Computed values

CoMn2S3O3 (Cm) | r2SCAN+rVV10 | average distance from O to its 3 nearest neighbors: 1.945 Å | average distance from S to its 3 nearest neighbors: 2.265 Å
Bi2Gd2S3O3 (Cm) | PBEsol | average distance from O to its 3 nearest neighbors: 2.208 Å | average distance from S to its 3 nearest neighbors: 2.759 Å